Task: estimate the r²SCAN+U result for the calcium bismuth manganese oxide CaBi2MnO6 (space group No. 146).
Answer: 6s orbital population per Bi atom (occupied states) 1.8, bismuth 6s band centre (filled states only, valence band top at zero) -8.56 eV, 6p orbital population per Bi atom (occupied states) 1.4, bismuth 6p band centre (filled states only, valence band top at zero) -3.49 eV, 3d orbital population per Mn atom (occupied states) 4.8 and manganese 3d band centre (filled states only, valence band top at zero) -3.96 eV

Q: What does DFT (r2SCAN) give for SmCo12B6 (space group R-3m)?
A: The 5d orbital population per Sm atom (occupied states) is 2.1, the occupied Sm 5d band centre relative to E_F is -2.98 eV, the 3d orbital population per Co atom (occupied states) is 7.8, the occupied Co 3d band centre relative to E_F is -2.31 eV, the 2p orbital population per B atom (occupied states) is 2.7 and the occupied B 2p band centre relative to E_F is -4.38 eV.

Q: What does DFT (r2SCAN) give for Sc3Ag2In4 intermetallic (space group No. 12)?
A: The 5p orbital population per In atom (occupied states) is 2.5 and the occupied In 5p band centre relative to E_F is -2.84 eV.

Task: estimate the r²SCAN+rVV10 result for Au(SeO3)Cl (space group No. 2).
Answer: 2p orbital population per O atom (occupied states) 4.8 and oxygen 2p band centre (filled states only, valence band top at zero) -3.20 eV

Q: What does DFT (r2SCAN) give for the rubidium silver cerium fluoride RbAgCeF6 (space group No. 149)?
A: The 4f orbital population per Ce atom (occupied states) is 0.8, the cerium 4f band centre (filled states only, valence band top at zero) is -3.07 eV, the 2p orbital population per F atom (occupied states) is 5.5 and the fluorine 2p band centre (filled states only, valence band top at zero) is -3.36 eV.

Task: estimate the DFT (r2SCAN) result for Sr3Ag2Zn9 intermetallic (space group No. 71).
Answer: 4d orbital population per Ag atom (occupied states) 9.9, occupied Ag 4d band centre relative to E_F -5.05 eV, 3d orbital population per Zn atom (occupied states) 10 and occupied Zn 3d band centre relative to E_F -7.41 eV

Q: What does r²SCAN+rVV10 give for the thallium silver iodide Tl5AgI6 (space group No. 12)?
A: The 6s orbital population per Tl atom (occupied states) is 2.0, the thallium 6s band centre (filled states only, valence band top at zero) is -4.22 eV, the 6p orbital population per Tl atom (occupied states) is 1.0, the 4d orbital population per Ag atom (occupied states) is 9.9, the silver 4d band centre (filled states only, valence band top at zero) is -2.69 eV and the 5p orbital population per I atom (occupied states) is 5.3.

Q: What does DFT (r2SCAN) give for Ca2Pt3Ga4Sn (space group P-4m2)?
A: The 5d orbital population per Pt atom (occupied states) is 9.1, the occupied Pt 5d band centre relative to E_F is -3.58 eV, the 4s orbital population per Ga atom (occupied states) is 1.3, the occupied Ga 4s band centre relative to E_F is -6.78 eV, the 4p orbital population per Ga atom (occupied states) is 2.4 and the occupied Ga 4p band centre relative to E_F is -3.48 eV.

Task: estimate the r²SCAN+rVV10 result for defect chalcopyrite HgIn2Se4.
Answer: 5d orbital population per Hg atom (occupied states) 10, mercury 5d band centre (filled states only, valence band top at zero) -6.34 eV, 5s orbital population per In atom (occupied states) 1.0, indium 5s band centre (filled states only, valence band top at zero) -5.85 eV, 5p orbital population per In atom (occupied states) 1.6 and 4p orbital population per Se atom (occupied states) 4.6

Task: estimate the DFT (r2SCAN) result for Mn2Pd9Al (space group P4/mmm).
Answer: 3d orbital population per Mn atom (occupied states) 5.4, occupied Mn 3d band centre relative to E_F -2.92 eV, 4d orbital population per Pd atom (occupied states) 9.3, occupied Pd 4d band centre relative to E_F -2.75 eV, 3p orbital population per Al atom (occupied states) 1.9 and occupied Al 3p band centre relative to E_F -3.94 eV

Task: estimate the DFT (r2SCAN) result for the scandium iridium palladium boride ScIr2PdB (space group No. 123).
Answer: 2p orbital population per B atom (occupied states) 2.6 and occupied B 2p band centre relative to E_F -5.52 eV

Task: estimate the DFT (r2SCAN) result for the cesium rubidium titanium fluoride CsRb2TiF7 (space group No. 127).
Answer: 2p orbital population per F atom (occupied states) 5.6 and fluorine 2p band centre (filled states only, valence band top at zero) -2.98 eV

Q: What does DFT (r2SCAN) give for YMg11Pt intermetallic (space group No. 12)?
A: The 4d orbital population per Y atom (occupied states) is 2.7, the occupied Y 4d band centre relative to E_F is -1.17 eV, the 5d orbital population per Pt atom (occupied states) is 9.5 and the occupied Pt 5d band centre relative to E_F is -3.30 eV.

Task: estimate the DFT (r2SCAN) result for NbCoPt6 intermetallic (space group No. 12).
Answer: 4d orbital population per Nb atom (occupied states) 4.0, occupied Nb 4d band centre relative to E_F -3.55 eV, 3d orbital population per Co atom (occupied states) 7.5, occupied Co 3d band centre relative to E_F -2.65 eV, 5d orbital population per Pt atom (occupied states) 8.9 and occupied Pt 5d band centre relative to E_F -3.54 eV

Task: estimate the DFT (r2SCAN) result for the copper manganese tin sulfide CuMnSnS4 (space group No. 74).
Answer: 3d orbital population per Cu atom (occupied states) 9.7, occupied Cu 3d band centre relative to E_F -2.22 eV, 3d orbital population per Mn atom (occupied states) 5.2, occupied Mn 3d band centre relative to E_F -3.54 eV, 5s orbital population per Sn atom (occupied states) 1.2 and occupied Sn 5s band centre relative to E_F -8.86 eV

Task: estimate the DFT (r2SCAN) result for Mg2GaO2(BO3) (space group No. 55).
Answer: 4s orbital population per Ga atom (occupied states) 0.5, gallium 4s band centre (filled states only, valence band top at zero) -5.30 eV, 4p orbital population per Ga atom (occupied states) 0.8, gallium 4p band centre (filled states only, valence band top at zero) -3.35 eV, 2p orbital population per B atom (occupied states) 1.0 and boron 2p band centre (filled states only, valence band top at zero) -4.42 eV